Computed values

When a silicon vacancy defect neighboring a titanium-for-silicon substitution in 4H-silicon carbide [P6$_3$mc] (4H polytype, charge -3, spin 1/2, on the hexagonal site of Si and the quasi-cubic site of Si, about C1 symmetry, nucleus: Si with 4 C at 1.83 to 1.91 Å, 1.83 Å from the atom with the most spin, the higher in isotropic coupling's size of 2 such) is calculated with HSE (remark: the isotropic part lacks core polarization), the principal ²⁹Si hyperfine value (smallest in size) is 32.1 MHz, the principal ²⁹Si hyperfine value (middle in size) is 32.9 MHz and the principal ²⁹Si hyperfine value (largest in size) is 35.2 MHz.
When MoOBr adsorbed on Mo(111) is calculated with optB88-vdW//rev-vdW-DF2 (remark: the same calculation in rev-vdW-DF2 missed its lab check), the adsorption energy (negative if bound) is -6.88 eV and the formation energy (against Mo(s), HBr(g), H2O(g) and H2(g)) is -3.78 eV.
When Co(CO)$_3$(NO) on the Ru(0001) surface covered by one monolayer of H occupying fcc threefold hollows (coverage 0.99 per nm², reacted: CoC3HNO4 (with H from the surface, on H and Ru)) is calculated with rev-vdW-DF2 (remark: not checked against measurements; other products may be lower), the reactive adsorption energy from the gas (negative if exothermic) is -0.49 eV.
We ran r2SCAN+rVV10 on the band of the bend of GeH bonded to Ge and two Si (4 modes per cell) at the reacting site before the step H* + H* → H2(g) (at two bonded surface atoms (Ge-H and Ge-H)) on H-covered Si(110) (1.3 nm² cell) and found that its harmonic wavenumber (intensity-weighted mean) is 581 cm-1 and its harmonic wavenumber with D in place of H is 416 cm-1.